Formula & Symmetry & Method & ΔEf [eV/atom] & experiment \\
\hline
LiMo3Se3 & P-3, #147 & r2SCANh & -0.7 & - \\
Ti3AuO & Pm-3m, #221 & PBE & -1.3 & - \\
SmSF & P4/nmm & r²SCAN & -3.4 & - \\
LiAuSe & Cmme, #67 & r2SCAN+rVV10 & -0.7 & - \\
W2Re4B3 & Pbcn, #60 & r²SCAN & 0.0 & - \\
LiMn3Pd2Sb3 & I-4m2 & PBE & -0.1 & - \\
Y2Co12Ni5 & R3m & PBEsol & -0.1 & - \\
Cs7NaPdP & Cmcm, #63 & r²SCAN & -0.1 & - \\
LiFeO(AsO4) & P2/c & r2SCAN+U & -1.5 & - \\
Na3ScBr6 & P2_1/c, #14 & r2SCAN+rVV10 & -1.8 & - \\
LaScS3 & Pnma, #62 & r2SCANh & -2.5 & - \\
Ag3SI & Pm-3m & r2SCAN+rVV10 & -0.1 & - \\
Ca2MnOsO6 & P2_1/m, #11 & r²SCAN & -2.3 & - \\
TiVSn & P-3m1, #164 & r²SCAN & -0.3 & - \\
NaScCrF6 & Pc & r2SCAN+U & -3.5 & - \\
NaLuF4 & P3, #143 & HSE06 & -3.8 & - \\
K2Fe3CuAs4 & Ima2, #46 & r2SCAN+rVV10 & -0.3 & - \\
ThPdSn & P6_3mc, #186 & r²SCAN & -0.9 & - \\
CuMnF4 & P-1, #2 & r2SCAN+U & -2.4 & - \\
NaYSe2 & Fd-3m, #227 & PBE & -1.7 & - \\
cubic K2SnBr6 & - & vdW-DF-cx & -1.2 & K2SnBr6 (phase not stated): formation enthalpy -1218 kJ/mol (298 K) \\
NiSi2 & Fm-3m, #225 & r2SCAN+rVV10 & -0.4 & formation enthalpy -0.3 eV/atom \\
MnVF8 & C2/m, #12 & r2SCAN+U+rVV10 & -2.6 & - \\
Ag3Hf2F14 & C2/m & PBE & -2.5 & - \\
Li2Mn13Ge5 & R3m, #160 & PBE & -0.1 & - \\
PbLu2F8 & Cm & HSE06 & -3.7 & - \\
CaAlF5 & Cm, #8 & PBE & -3.6 & - \\
ZrTiGe & P4/nmm, #129 & r²SCAN & -0.8 & - \\
MnIrBe2 & Fm-3m & r²SCAN & -0.5 & - \\
Cs2LiCr3F10 & P-1 & r2SCAN+U & -3.0 & - \\
RhIrBeAl & I4/mmm, #139 & r²SCAN & -0.9 & - \\
Ni4Sn7As6 & R-3, #148 & r²SCAN & -0.1 & - \\